When CoAl4As4Se (R3m, No. 160) is calculated with optB88-vdW, the DOS within ~0.2 eV of EF is 0.219 states/eV per atom, the spin polarization near the Fermi level is -38.95 % and the max. atomic spin moment ms is 2.162 Bohr magnetons.
When SrCa2As2 (P-3m1, No. 164) is calculated with PBEsol, the reciprocal of the direction-averaged inverse hole effective mass is 0.496 m0, the GH is 21.73 GPa, the Young's modulus (Voigt–Reuss–Hill average) is 55.07 GPa, the C11 is 72.21 GPa and the C12 is 32.52 GPa.
We ran PBEsol on AuSnAs (P3m1, No. 156) (remark: doubtful) and found that its average Fermi velocity is 9.792 10⁵ m/s.
We ran SevenNet-l3i5 (machine-learned potential) on Mn6N (P-31m, No. 162) (-1.6% biaxial strain in the (0001) plane) (remark: without LO-TO splitting) and found that its highest-frequency Γ mode without LO–TO splitting is 770 cm⁻¹.